Task: estimate the r²SCAN with HSE06 band edges result for N on O's site in SrTeO4 (space group Pbcn) (site 8d at 0.19 0.46 0.57).
Answer: no. of unpaired electrons for defect charge +1 0.00, no. of unpaired electrons for defect charge 0 1 and no. of unpaired electrons for defect charge -1 0.00

Task: estimate the r²SCAN with HSE06 band edges result for the vanadium vacancy (Vac_V) in brannerite-type magnesium metavanadate (space group C2/m).
Answer: no. of unpaired electrons for defect charge +3 0.00, no. of unpaired electrons for defect charge +2 1, no. of unpaired electrons for defect charge +1 0.00, no. of unpaired electrons for defect charge 0 1, no. of unpaired electrons for defect charge -1 2 and no. of unpaired electrons for defect charge -2 1